DFT results

Q: What does TASK give for a-Al$_{2}$O$_{3}$/a-SiO$_{2}$ interface with a nearby oxygen vacancy (depth in a-Al$_{2}$O$_{3}$ = 5.2 Å, relative to interface 1) (remark: one site in one model; a metastable level in HSE06; includes a wider rearrangement of the stack; the carrier is trapped on other atoms nearby; the same calculation in HSE06 missed its lab check)?
A: The defect level (+1/0) above E$_{V}$ of a-Al$_{2}$O$_{3}$ is 3.56 eV.